Tl hopping along Si¹⁺-Si¹⁺-CH2(for O) at a Si(110)/SiO2 interface, model A (entry 29: Si-Si 2.38 Å, Si-O-Si 143°) at -1.2% strain by PET-MAD (a learned potential) → formation energy relative to the atom in crystalline Si 2.55 eV, energy change in the hop -0.126 eV